Calculated properties

r2SCAN meta-GGA run on monoclinic Ba2Sr2Sn3Si5 [Cm] finished: smallest first-neighbour distance of barium = 3.141 angstrom, longest Ba–neighbour distance in the first coordination sphere = 3.479 angstrom
DFT (PBEsol) run on tetragonal BaPd2CSe [P4mm], (100) in-plane biaxial strain of +2%, no out-of-plane cell relaxation (remark: doubtful) finished: smallest first-neighbour distance of barium = 3.213 angstrom
r2SCAN meta-GGA run on monoclinic BaBiO3 [C2/m] (remark: doubtful) finished: smallest first-neighbour distance of barium = 2.696 angstrom, longest Ba–neighbour distance in the first coordination sphere = 2.837 angstrom
DFT (PBE) run on monoclinic BaSrSb4O12 [P2/m] finished: smallest first-neighbour distance of barium = 2.694 angstrom, longest Ba–neighbour distance in the first coordination sphere = 2.697 angstrom
DFT (PBEsol) run on tetragonal Ba2ZnN2 [I4/mmm] (remark: doubtful) finished: smallest first-neighbour distance of barium = 2.592 angstrom
DFT (PBE) run on Ruddlesden-Popper Ba2PbO4 [I4/mmm] (remark: doubtful) finished: smallest first-neighbour distance of barium = 2.544 angstrom, longest Ba–neighbour distance in the first coordination sphere = 2.544 angstrom
r2SCAN meta-GGA run on monoclinic BaN2 [C2/c] finished: smallest first-neighbour distance of barium = 2.648 angstrom, longest Ba–neighbour distance in the first coordination sphere = 3.047 angstrom
r2SCAN meta-GGA run on monoclinic BaSnS2 [P21/c] finished: smallest first-neighbour distance of barium = 3.170 angstrom, longest Ba–neighbour distance in the first coordination sphere = 3.236 angstrom